RhIr2Zn3Ga3 (space group P-62m), 193Ir Mössbauer spectrum / r2SCAN / isomer shift against Ir metal (Ir): -0.29 mm/s
Y2IrGa (space group No. 11), recoil-free γ-ray resonance absorption by iridium-193 / r2SCAN / isomer shift against Ir metal (Ir): 1.79 mm/s
Zr2MoIr (space group No. 225), recoil-free γ-ray resonance absorption by iridium-193 / r2SCAN / isomer shift against Ir metal (Ir): 1.44 mm/s / quadrupole splitting (Ir): 0.00 mm/s
La2RhIrGe2 (space group No. 26), recoil-free γ-ray resonance absorption by iridium-193 / r2SCAN / isomer shift against Ir metal (Ir): 0.55 mm/s
SrIrSn2Ge (space group No. 107), recoil-free γ-ray resonance absorption by iridium-193 / r2SCAN / isomer shift against Ir metal (Ir): -0.11 mm/s
Zr2IrCu (space group No. 26), recoil-free γ-ray resonance absorption by iridium-193 / r2SCAN / isomer shift against Ir metal (Ir): 2.34 mm/s
Sr3IrC4 (space group C2/m), 193Ir Mössbauer spectrum / r2SCAN / isomer shift against Ir metal (Ir): 1.38 mm/s
Ca2Co2Rh2IrB4 (space group No. 69), recoil-free γ-ray resonance absorption by iridium-193 / r2SCAN / isomer shift against Ir metal (Ir): 0.91 mm/s
Ba2IrCu (space group No. 38), recoil-free γ-ray resonance absorption by iridium-193 / r2SCAN / isomer shift against Ir metal (Ir): 1.74 mm/s
Hf3Rh2IrGa3 (space group No. 189), recoil-free γ-ray resonance absorption by iridium-193 / r2SCAN / isomer shift against Ir metal (Ir): 0.30 mm/s
Hf2ZrIr2CuAl3 (space group No. 38), recoil-free γ-ray resonance absorption by iridium-193 / r2SCAN / isomer shift against Ir metal (Ir): 1.63 mm/s
Mg2IrZn6 (space group P42/mnm), 193Ir Mössbauer spectrum / r2SCAN / isomer shift against Ir metal (Ir): -0.44 mm/s
RbIrO4 (space group No. 15), recoil-free γ-ray resonance absorption by iridium-193 / r2SCAN / isomer shift against Ir metal (Ir): 1.99 mm/s
Sc3IrIn2 (space group No. 65), recoil-free γ-ray resonance absorption by iridium-193 / r2SCAN / isomer shift against Ir metal (Ir): 1.45 mm/s
La2IrO5 (space group No. 87), recoil-free γ-ray resonance absorption by iridium-193 / r2SCAN / isomer shift against Ir metal (Ir): 0.78 mm/s
HfIr2Si2 (space group No. 139), recoil-free γ-ray resonance absorption by iridium-193 / r2SCAN / isomer shift against Ir metal (Ir): -0.13 mm/s